Computed values

1. O-doped 3C-SiC (F-43m) with 3.12% of the Si sites substituted (1.5×10²¹ cm⁻³), ordered neutral dopants, lattice constants fixed at pristine r2SCAN values, dopant site symmetry mm2, SOC neglected: r2SCAN (remark: not checked against measurements; other states lie between the host-like edges) theoretical change in the gap between the host-like VBM and CBM on doping 0.192 eV
2. Si-doped MgZnO2 (Pmc2₁), 6.25% Si_Mg, 1.3×10²¹ cm⁻³, ordered alloy, neutral dopants in a periodic supercell, undoped r2SCAN lattice parameters, without SOC: HSE06 on r2SCAN geometries (remark: this method missed its lab check) theoretical change in the gap between the host-like VBM and CBM on doping -0.357 eV
3. InSb (F-43m) with Ga on 3.12% of the In sites (4.5×10²⁰ cm⁻³), periodic array of neutral dopants, at the undoped r2SCAN+rVV10 lattice, no spin-orbit coupling: LAK on r2SCAN geometries (remark: the same calculation in HSE06 missed its lab check) theoretical change in the gap between the host-like VBM and CBM on doping -0.044 eV
4. P-4m2 phase of Si3Ge with carbon substituted for 0.521% of its silicon atoms (1.9×10²⁰ dopants per cm³), ordered alloy, periodic array of neutral dopants, site next to 4 Si, undoped r2SCAN lattice, site symmetry -42m, no SOC: TASK on r2SCAN geometries (remark: the same calculation in HSE06 missed its lab check; another form is close in energy, and other methods may prefer it) theoretical change in the gap between the host-like VBM and CBM on doping -0.007 eV
5. F-43m BP containing 6.7×10²⁰ cm⁻³ of Te_P defects (1.56% of P sites), periodically repeated neutral dopants, lattice constants fixed at the undoped r2SCAN values, no SOC: LAK on r2SCAN geometries (remark: the same calculation in HSE06 missed its lab check) theoretical change in the gap between the host-like VBM and CBM on doping -0.041 eV
6. P-4m2 Si3Ge doped with 1.5×10²¹ cm⁻³ Tl (4.17% of the Si sites), ordered alloy, periodic neutral dopants, site beside 2 Si and 2 Ge, undoped r2SCAN lattice, site symmetry mm2, no SOC: r2SCAN (remark: the same calculation in HSE06 missed its lab check; another form is close in energy, and other methods may prefer it) theoretical change in the gap between the host-like VBM and CBM on doping -0.230 eV
7. F-43m InSb containing 2.3×10²⁰ cm⁻³ of Si_In defects (1.56% of In sites), neutral dopants in a periodic supercell, lattice constants fixed at the undoped r2SCAN+rVV10 values, without SOC: TASK on r2SCAN geometries (remark: the same calculation in HSE06 missed its lab check) theoretical change in the gap between the host-like VBM and CBM on doping -0.071 eV
8. heavily germanium-doped GaP (F-43m, 1.5×10²¹ dopant atoms/cm³ on 6.25% of the phosphorus sites), periodically repeated neutral dopants, lattice constants fixed at the undoped r2SCAN values, no SOC: LAK on r2SCAN geometries (remark: the same calculation in HSE06 missed its lab check) theoretical change in the gap between the host-like VBM and CBM on doping -0.257 eV